{"compound": "tetragonal LaIrSn3", "space_group": "I4mm, No. 107", "system": "(100)-oriented surface, 4.8-Å-thick slab", "method": "r2SCAN+SOC", "vacuum work function [eV]": 4.1}
{"compound": "monoclinic RuRhTe4", "space_group": "P2_1/c, No. 14", "system": "neutral Te vacancy (next to 2 Rh, 1 Ru and 1 Te), cell size N_atoms = 24", "method": "HSEsol", "DOS near EF (about ±0.4 eV) [states/eV per atom]": 0.304}
{"compound": "trigonal Ta5WAl2C4", "space_group": "P-3m1, No. 164", "system": "neutral interstitial B, cell size N_atoms = 48", "method": "N12", "DOS near EF (about ±0.4 eV) [states/eV per atom]": 0.339}
{"compound": "CdZnSSe", "space_group": "Pmn21", "system": "(100) surface, 4.0 Å film", "method": "r2SCAN+D4", "IP [eV]": 6.4}
{"compound": "Sr4AuN2I", "space_group": "R-3m", "system": "neutral Au vacancy, 32-atom cell, from the pure elements", "method": "DFT-LDA", "remark": "doubtful: it includes the strain energy of another functional's geometry", "ΔEf [eV]": 0.6}
{"compound": "trigonal CsAu3S2", "space_group": "P-3m1, No. 164", "system": "neutral antisite Au on the S sublattice, relative to the pure elements, supercell of 36 atoms", "method": "DFT-LDA", "remark": "doubtful: it includes the strain energy of another functional's geometry", "ΔEf [eV]": 2.5}
{"compound": "LaRhGa5", "space_group": "P4/mmm", "system": "neutral B interstitial, 28-atom cell, from the pure elements", "method": "MACE-MPA-0 (machine-learned potential)", "ΔEf [eV]": 1.0}
{"compound": "tetragonal CoPt2Ni", "space_group": "P4/mmm, No. 123", "method": "rVV10+SOC", "total magnetic moment per atom [μ_B/atom]": 0.8}
{"compound": "cubic Ba6MgPbO2", "space_group": "Fm-3m, No. 225", "method": "GGA-PBEsol", "DOS near EF (about ±0.4 eV) [states/eV per atom]": 0.747, "Hill shear modulus [GPa]": 16.01, "modulus of elasticity (Hill average) [GPa]": 41.43, "frequency of the highest optical mode at Γ in the computed cell [cm-1]": 251.8, "Poisson's ratio (Hill)": 0.294, "longitudinal sound velocity vl (polycrystalline) [km s⁻¹]": 3.135}
{"compound": "cubic perovskite KUO3", "system": "Mo on the U site, 1 of 7 replaced", "method": "GGA-PBEsol", "cell length a [angstrom]": 4.227, "average of the 6 shortest interatomic distances from the doping site [angstrom]": 2.047, "atomic volume change ΔΩ/Ω0 [%]": -3.990}
{"compound": "SnGeSi2O8", "space_group": "P1", "method": "r²SCAN", "mass per unit volume [g/cm3]": 3.166, "mean nearest-neighbour distance [angstrom]": 1.676, "cell length a [angstrom]": 5.175, "cell length b [angstrom]": 5.213, "c-axis lattice parameter [angstrom]": 7.302, "average bond length from Ge to its 4 closest atoms [angstrom]": 1.745}
{"compound": "Pt4Ag", "system": "(101) slab, ~10 Å slab cut parallel to {531} of the cubic parent structure, with Pd occupying the outermost Pt sites", "method": "BEEF-vdW", "vacuum work function [eV]": 5.0}
{"compound": "tetragonal CaRhGa3", "space_group": "I4mm, No. 107", "system": "Si on the Ga site (8-fold site), 1 of 15 replaced", "method": "GGA-PBEsol", "DOS near EF (about ±0.4 eV) [states/eV per atom]": 0.471}
{"compound": "tetragonal Y6Cu4AgAu", "space_group": "I4/mmm, No. 139", "method": "r²SCAN", "formation energy from the elements [eV/atom]": -0.4}
{"compound": "orthorhombic Ga2NP", "space_group": "Pmc2_1, No. 26", "system": "(110)-oriented surface, 15.2-Å-thick slab", "method": "GGA-PBEsol", "surface energy γ [J m-2]": 0.7}
{"compound": "SrCu2O3", "space_group": "Cmmm", "system": "Ta substituting for Sr, 1 in 6", "method": "r²SCAN", "cell length a [angstrom]": 3.954, "cell length b [angstrom]": 11.39, "c-axis lattice parameter [angstrom]": 3.383, "average of the 8 shortest interatomic distances from the doping site [angstrom]": 2.182, "atomic volume change ΔΩ/Ω0 [%]": -3.773}
{"compound": "Ni3Ti-type TiPd3", "system": "As on the Ti site (site 2 of 2), 25% As doping", "method": "r²SCAN", "cell length a [angstrom]": 5.519, "c-axis lattice parameter [angstrom]": 9.055, "average of the 12 shortest interatomic distances from the doping site [angstrom]": 2.782, "atomic volume change ΔΩ/Ω0 [%]": 1.184}
{"compound": "monoclinic TiNi3Si4", "space_group": "Pm, No. 6", "system": "neutral antisite Ni on the Ti sublattice, cell size N_atoms = 32", "method": "GGA-PBEsol", "DOS near EF (about ±0.4 eV) [states/eV per atom]": 0.509}
{"compound": "ZrGeO4", "space_group": "I41/a", "method": "HSE", "calculated width of the largest electronic gap close to EF [eV]": 5.800, "calculated gap between the highest occupied and lowest unoccupied levels [eV]": 5.800}
{"compound": "In4AsSb3", "space_group": "Pm", "method": "GGA-PBEsol", "calculated gap between the highest occupied and lowest unoccupied levels [eV]": 0.000}
{"compound": "monoclinic Hf2Ta3Nb3C8", "space_group": "C2/m, No. 12", "method": "HSE03", "DOS near EF (about ±0.4 eV) [states/eV per atom]": 0.273}
{"compound": "monoclinic Au3In3S3Te2Se", "space_group": "Cm, No. 8", "method": "GGA-PBEsol", "DOS near EF (about ±0.4 eV) [states/eV per atom]": 0.310, "frequency of the highest optical mode at Γ in the computed cell [cm-1]": 216.7, "mixing energy relative to AuInSTe and AuInSSe in the R3m structure [meV per atom]": 2.942}
{"compound": "SiBi3O7", "space_group": "P63", "system": "neutral O vacancy (1-fold site), 44-atom cell, from the pure elements", "method": "r2SCAN+rVV10", "ΔEf [eV]": 2.2}
{"compound": "LaNiCuGa", "space_group": "R3m", "system": "(11-20) surface, 6.3 Å film", "method": "HSE", "remark": "doubtful: it includes the strain energy of another functional's geometry", "surface energy γ [J m-2]": 1.2}